When interstitial Se in Bi6MoO12 (R-3) is calculated with the study of a defect (r²SCAN, against HSE06's band edges), the ΔEf of the defect at midgap under optimal growth conditions for its formation is 1.51 eV and the formation energy of the interstitial with the Fermi level at midgap, referenced to the pure element is 1.23 eV.

We ran r²SCAN+rVV10 on Ba2GeP2 (P2_1/c, No. 14) and found that its average volume per atom is 29.4 A^3/atom.

We ran r2SCAN on a neutral Ni vacancy (V(Ni)) in Nd3Ni6Ga2 (Im-3m, No. 229) (remark: 4f moments left out) and found that its M_tot(with vacancy) − M_tot(pristine) is 0.00 Bohr magnetons.

We ran derived from HSE06, and from the study of self-trapping (r²SCAN, with the carrier's self-interaction removed), with any spin-orbit correction on tetragonal spinel LiZnNbO4 (P4322) and found that its calculated bandgap with any SOC correction, minus the depth of the electron polaron level is 3.51 eV.

When Li4ZnSi (P-3m1, No. 164) is calculated with r2SCAN, the average volume per atom is 14.3 A^3/atom.

When τ-V2Co21B6 is calculated with r2SCAN, the B0 is 227 GPa.

When NbPd6Ag (113) (P4/mmm, No. 123) is calculated with r2SCAN, the WF is 4.76 eV.

When Ruddlesden-Popper SrLa2Al2O7 is calculated with r2SCAN, the formation energy per atom is -3.51 eV atom⁻¹.